DFT results

[HSE06] Au6Cd in R-3: electronic density of states near the Fermi level (within about 0.2 eV) = 0.225 states/eV per atom
[r2SCAN] Ni4CuCo3 in Cm: net magnetization = 1.04 μB per atom
[r2SCAN] ordered Ge1.5Si0.5C in Imm2, under an applied pressure of 5 GPa: a = 3.335 Å, unit-cell parameter b = 3.527 Å, c-axis lattice parameter = 15.20 Å, D_calc = 5.016 g cm⁻³, mean nearest-neighbour distance = 2.074 Å, shortest bond length from Si to its first coordination sphere = 2.282 Å
[HSE06] Mg3HgZn4Se8 in P3m1, -2% biaxial strain in the (0001) plane: a = 4.052 Å, c-axis lattice parameter = 27.50 Å, D_calc = 4.955 g cm⁻³, mean nearest-neighbour distance = 2.491 Å, shortest bond length from Zn to its first coordination sphere = 2.462 Å, largest Zn–ligand distance in the first coordination shell = 2.483 Å
[PBEsol] TlY3 in Pm-3m, +1.5% biaxial (111) strain at constant perpendicular cell length: min. optical phonon freq. at Γ (imag. as negative) = 79.36 1/cm
[HSE06] Cu3PtNi in Imm2: electronic density of states near the Fermi level (within about 0.2 eV) = 0.398 states/eV per atom
[PBEsol] AlLiSiS4 in I-4 (remark: doubtful): orientationally averaged effective hole mass (harmonic average) = 1.479 m0
[N12] SnZnPb2Te4 in P2/m: E_f = -0.21 eV/atom
[HSE06] MnNb2 in P-3m1 (remark: doubtful: it includes the strain energy of another functional's geometry): E_f = 0.51 eV/atom
[PET-OMAD-S (machine-learned potential)] Sc4CSeS2 in Imma, Imma-ordered, unlike-pair fraction 62%: E_f = -1.63 eV/atom
[r2SCAN] Ga3Nb2Si in Fddd: calculated band gap = 0.00 eV
[PBEsol] AlCuAgMn in F-43m, under biaxial strain of +2% in the (001) plane: mean atomic volume = 14.1 Å^3/atom